Computed values

Hf1 N5 Nb1 Zr3 (space group R3m, rhombohedral)
functional: rev-vdW-DF2
density of states N(E) averaged over approximately EF ± 0.4 eV: 0.333 states/eV per atom

ordered HfS₀.₅Se₁.₅ (space group P3m1, trigonal), Nb-on-Hf substitution (NbHf) (next to 3 S and 3 Se), substituted fraction x = 1/8
functional: r2SCAN+D3(BJ)
a-axis length: 3.692 Å
length of lattice vector c: 12.21 Å
mean dopant-site bond length (CN = 6): 2.574 Å
volume change per atom: -1.525 %